NbSi2C2Sn [Imm2, No. 44], at 3 GPa / AM05 / density of states within about 0.2 eV of the Fermi energy: 0.442 states/eV per atom
IrRhPt6 [P-6m2, No. 187] / vdW-DF-cx / density of states within about 0.2 eV of the Fermi energy: 1.869 states/eV per atom